Computed values

Task: estimate the r2SCAN result for KO3Br (R3m).
Answer: calculated smallest direct gap 4.062 eV